## Mn2Ni3Zn [No. 123]
r2SCAN meta-GGA results
N(EF): 0.34 per eV per atom

## CsMnBr3 [R-3m]
r2SCAN+U+rVV10 results
separation of the two highest valence bands in the VBM spin channel: 0.00 eV

## CuRhAsO6 [Cc]
r2SCAN+U results
Cu 3d orbital occupancy per atom: 9.1
normalized first moment of the occupied Cu 3d projected density of states about the VBM: -3.95 eV
Rh 4d orbital occupancy per atom: 6.8
normalized first moment of the occupied Rh 4d projected density of states about the VBM: -3.78 eV
As 4s orbital occupancy per atom: 0.7
normalized first moment of the occupied As 4s projected density of states about the VBM: -9.85 eV

## BaCu2GeS4 [I-42m]
HSE06 hybrid DFT results
calculated energy band gap: 1.9 eV
experiment: BaCu2GeS4 (trigonal): band gap 2.47 eV

## SrLaSbTe [R3m]
r2SCAN+rVV10 results
mean Bader effective charge QB of Sr: 1.45 e
mean Bader effective charge QB of La: 1.66 e
mean Bader effective charge QB of Sb: -1.73 e
mean Bader effective charge QB of Te: -1.38 e

## Ba3PdCu [P21/m]
r2SCAN meta-GGA results
real dielectric function ε1(633 nm): -3.6
ε2 at 633 nm: 11

## KAg(SO4)2 [No. 2]
r2SCAN meta-GGA results
n-type DOS effective mass: 13 m0
conduction band effective density of states Nc at room temperature: 1.2e+21 cm⁻³
E_CB2 − E_CB1: 4.93 eV
effective mass of holes: 4.6 m0
hole DOS effective mass: 4.4 m0
effective density of states in the valence band at room temperature: 2.3e+20 cm⁻³

## SrMn2O6 [No. 162]
r2SCAN+U results
small-sphere absorption in water over the 400–700 nm range: 5.1 μm²/μm³
small-sphere absorption in water over the 700–1350 nm range: 11 μm²/μm³